{"formula": "ScZnGaSi", "sg": "#47", "xc": "DFT (r2SCAN)", "field gradient Vzz (Sc) [×10²¹ V/m²]": -0.19, "field gradient's asymmetry (Sc)": 0.95, "quadrupole coupling size (Sc) [MHz]": 1.00, "highest NQR line (Sc) [MHz]": 0.194, "field gradient Vzz (Zn) [×10²¹ V/m²]": 2.44, "field gradient's asymmetry (Zn)": 0.48}
{"formula": "filled skutterudite NaFe₄Sb₁₂", "xc": "DFT (r2SCAN)", "field gradient Vzz (Na) [×10²¹ V/m²]": 0.00, "field gradient Vzz (Fe) [×10²¹ V/m²]": 5.57, "field gradient's asymmetry (Fe)": 0.00, "field gradient Vzz (Sb) [×10²¹ V/m²]": -18.3, "field gradient's asymmetry (Sb)": 0.52, "quadrupole coupling size (Sb) [MHz]": 240}
{"formula": "Hf4SnTe5", "sg": "C2/m", "xc": "r²SCAN+rVV10", "field gradient Vzz (Sn) [×10²¹ V/m²]": 1.40, "field gradient's asymmetry (Sn)": 0.55}
{"formula": "ZrTi4In", "sg": "Cmmm", "xc": "DFT (r2SCAN)", "field gradient Vzz (Zr) [×10²¹ V/m²]": -2.75, "field gradient's asymmetry (Zr)": 0.27, "quadrupole coupling size (Zr) [MHz]": 11.7, "highest NQR line (Zr) [MHz]": 3.46, "field gradient Vzz (In) [×10²¹ V/m²]": 7.74, "field gradient's asymmetry (In)": 0.05}
{"formula": "Ba₂GaSiP", "sg": "#11", "xc": "r²SCAN+rVV10", "field gradient Vzz (Ga) [×10²¹ V/m²]": 13.1, "field gradient's asymmetry (Ga)": 0.20, "quadrupole coupling size (Ga) [MHz]": 54.2, "highest NQR line (Ga) [MHz]": 27.3, "field gradient Vzz (Si) [×10²¹ V/m²]": 1.24, "field gradient's asymmetry (Si)": 0.92}
{"formula": "Zr₂Ti₄Ga₃N₃", "sg": "#15", "xc": "DFT (r2SCAN)", "field gradient Vzz (Zr) [×10²¹ V/m²]": 1.26, "field gradient's asymmetry (Zr)": 0.91, "quadrupole coupling size (Zr) [MHz]": 5.37, "highest NQR line (Zr) [MHz]": 1.44}
{"formula": "La₃Pd₃Ga", "sg": "#12", "xc": "DFT (r2SCAN)", "field gradient Vzz (Ga) [×10²¹ V/m²]": 4.62, "field gradient's asymmetry (Ga)": 0.16, "quadrupole coupling size (Ga) [MHz]": 19.1, "highest NQR line (Ga) [MHz]": 9.58}
{"formula": "EuNiGe2", "sg": "Cmcm", "xc": "DFT (r2SCAN)", "field gradient Vzz (Eu) [×10²¹ V/m²]": 4.93, "field gradient's asymmetry (Eu)": 0.32, "quadrupole coupling size (Eu) [MHz]": 108, "highest NQR line (Eu) [MHz]": 31.7, "field gradient Vzz (Ni) [×10²¹ V/m²]": -1.88, "field gradient's asymmetry (Ni)": 0.94}
{"formula": "MgRhZn₂", "sg": "#139", "xc": "DFT (r2SCAN)", "field gradient Vzz (Zn) [×10²¹ V/m²]": -3.88, "field gradient's asymmetry (Zn)": 0.00, "quadrupole coupling size (Zn) [MHz]": 11.5, "highest NQR line (Zn) [MHz]": 3.44}
{"formula": "Tl₅InO₄", "sg": "#12", "xc": "r²SCAN+rVV10", "field gradient Vzz (In) [×10²¹ V/m²]": 5.47, "field gradient's asymmetry (In)": 0.06, "quadrupole coupling size (In) [MHz]": 102, "highest NQR line (In) [MHz]": 17.0}
{"formula": "Li₂RuCdH₆", "sg": "#8", "xc": "DFT (r2SCAN)", "field gradient Vzz (Li) [×10²¹ V/m²]": -0.34, "field gradient's asymmetry (Li)": 0.23, "quadrupole coupling size (Li) [MHz]": 0.327, "highest NQR line (Li) [MHz]": 0.165, "field gradient Vzz (Ru) [×10²¹ V/m²]": 8.03, "field gradient's asymmetry (Ru)": 0.95}
{"formula": "CaPd₂Au₅", "sg": "#55", "xc": "DFT (r2SCAN)", "field gradient Vzz (Ca) [×10²¹ V/m²]": 0.83, "field gradient's asymmetry (Ca)": 0.62, "quadrupole coupling size (Ca) [MHz]": 0.815, "highest NQR line (Ca) [MHz]": 0.168, "field gradient Vzz (Pd) [×10²¹ V/m²]": -2.83, "field gradient's asymmetry (Pd)": 0.38}